Simulation summary

When N_O near the a-HfO2/a-In3GaZn2O8 interface (0.5 Å into the amorphous In3GaZn2O8 from interface 1, at a site bonded to 1 Ga + 1 Hf + 1 Zn) is calculated with DFT-HSE06 (remark: one site in one model; a metastable level; the glass itself may hold the carrier; includes a wider rearrangement of the stack; not converged with the cell's size; this method missed its lab check), the (+3/+2) charge transition level above the VBM of amorphous In3GaZn2O8 is 1.65 eV, the trap depth below the conduction band of amorphous In3GaZn2O8, +3/+2 transition is 0.62 eV, the (+3/+2) charge transition level above the VBM of amorphous HfO2 is 2.04 eV, the trap depth below the conduction band of amorphous HfO2, +3/+2 transition is 3.51 eV, the (+2/+1) charge transition level above the VBM of amorphous In3GaZn2O8 is 1.54 eV and the trap depth below the conduction band of amorphous In3GaZn2O8, +2/+1 transition is 0.72 eV.